According to r²SCAN, AlTi6SiC4 (space group P-6m2, no. 187) (remark: doubtful: it includes the strain energy of another functional's geometry) has an E_f of -0.94 eV per atom.